Computed values

According to r2SCAN+rVV10, a freestanding Hf0.5Zr0.5O2 membrane with (001) faces and 6 cation layers, derived from the monoclinic P21/c polymorph (Hf and Zr in alternate planes, 2×1 cell, bare, doped with 1 Ti for Hf per 53 Å² cell, dopants in the second cation layer at the face with the lower vacuum level before doping) (remark: this method missed its lab check) has an energy of Ti segregation from the film's central layers (negative if exothermic) of -0.090 eV per Ti.